| crystal | symmetry | method | remark | result |
|---|---|---|---|---|
| Al3 Gd1 O8 Pb2 | Pn-3m | r2SCAN | - | net magnetization 0.50 μB per atom |
| YPd2Zn | Pmmn | r2SCAN | - | volume-normalised absorption cross-section of a small spherical particle in water over 400–700 nm 23 μm²/μm³; volume-normalised absorption cross-section of a small spherical particle in water over 700–1350 nm 5.3 μm²/μm³ |
| La2Zn3Al | Fmmm | r2SCAN | - | enthalpy of formation -0.41 eV per atom |
| Ba3 K1 O6 Ru1 | R-3c | r2SCAN | - | enthalpy of formation -2.31 eV per atom |
| C1 Cl18 Li1 W6 | P1 | r²SCAN+U shifted to the HSE06 gap | - | n (λ = 589 nm, E at 51° to c) 2.31; n(589 nm) at 30° from the a axis 2.33; n (λ = 589 nm, E at 45° to c) 2.43 |
| Ba3Zn2Sb4 | C2/m | r²SCAN+rVV10 | - | imaginary part of the dielectric constant due to interband transitions at 0.5 eV 1.0; imaginary part of the dielectric constant due to interband transitions at 0.75 eV 1.6; imaginary part of the dielectric constant due to interband transitions at 1 eV 2.7; imaginary part of the dielectric constant due to interband transitions at 1.25 eV 2.5; imaginary part of the dielectric constant due to interband transitions at 1.5 eV 3.0; imaginary part of the dielectric constant due to interband transitions at 2 eV 9.1 |
| Lu2 O6 W1 | P2/c | r²SCAN with spin–orbit coupling | - | valence-band spin splitting 0.00 meV; k-linear spin-splitting coefficient of the valence band 0.00 eV Å; spin splitting of the conduction band 0.00 meV; conduction-band spin-splitting coefficient α 0.00 eV Å |
| Ba1 Cl2 O6 | Fdd2 | HSE06 | - | theoretical lowest direct bandgap 7.24 eV; theoretical SOC-corrected band gap 7.12 eV |
| P1 Ru2 W1 | P4/mmm | r2SCAN | - | W 5d orbital occupancy per atom 4.8; band center ε_5d − E<sub>F</sub> of occupied W states -2.77 eV; Ru 4d orbital occupancy per atom 7.2; band center ε_4d − E<sub>F</sub> of occupied Ru states -3.19 eV; P 3p orbital occupancy per atom 3.2; band center ε_3p − E<sub>F</sub> of occupied P states -5.99 eV |
| At1 La3 O4 | P4/mmm | r²SCAN shifted to the HSE06 gap with spin–orbit coupling | - | refractive index perpendicular to the c axis at 589 nm 2.25; c-axis refractive index at 589 nm 2.11 |
| V3O5F3 | Cc | r²SCAN+U | - | V 3d orbital occupancy per atom 2.9; vanadium 3d band centre (filled states only, valence band top at zero) -4.17 eV; O 2p orbital occupancy per atom 4.7; oxygen 2p band centre (filled states only, valence band top at zero) -3.85 eV; F 2p orbital occupancy per atom 5.6; fluorine 2p band centre (filled states only, valence band top at zero) -5.13 eV |
| Co1 Ru1 Si1 | P4/nmm | r2SCAN | - | imaginary part of the dielectric constant due to interband transitions at 0.5 eV 86; imaginary part of the dielectric constant due to interband transitions at 0.75 eV 44; imaginary part of the dielectric constant due to interband transitions at 1 eV 35; imaginary part of the dielectric constant due to interband transitions at 1.25 eV 33; imaginary part of the dielectric constant due to interband transitions at 1.5 eV 25; imaginary part of the dielectric constant due to interband transitions at 2 eV 20 |
| Al2 Ga1 Pd8 | Immm | r2SCAN | - | real part of the relative permittivity at 633 nm -7.2; imaginary part of the dielectric function at 633 nm 20 |
| Br8 Pu1 Rb1 Sn2 | P-1 | r²SCAN+U | - | Rb 4p orbital occupancy per atom 6.0; rubidium 4p band centre (filled states only, valence band top at zero) -9.82 eV; Pu 6d orbital occupancy per atom 1.8; Pu 5f orbital occupancy per atom 5.2; plutonium 5f band centre (filled states only, valence band top at zero) -0.69 eV; Sn 5s orbital occupancy per atom 1.9 |
| Pd3 Rh1 Zr8 | P4/mmm | r2SCAN | - | imaginary part of the dielectric constant due to interband transitions at 3 eV 13; imaginary part of the dielectric constant due to interband transitions at 5 eV 11 |
| Dy1 Mo1 O6 Pa1 | P4<sub>2</sub>nm | HSE06 | 4f levels left out | theoretical lowest direct bandgap 1.83 eV |